At the RPBE level, RbKAl₂F₈ (Cmmm) (remark: doubtful: it includes the strain energy of another functional's geometry) shows a mixing enthalpy with respect to P4/mbm KAlF₄ and P4/mbm RbAlF₄ of 1.084 meV atom⁻¹.